monoclinic HfO2 (-111) surface after fluorination (18.3 × 10¹⁴ F atoms/cm²), Si atom (bonded to O and 3 C) of intact adsorbed SiMe3(OMe), coverage 0.76 per nm² by r2SCAN+rVV10 (remark: the surface is metastable, as it has a lower form; a bond of the surface opens) -> bond length Si-O 1.78 Å, shortest bond length Si-C 1.84 Å, longest bond length Si-C 1.86 Å, height above the adsorbate-free surface's top heavy atom 2.4 Å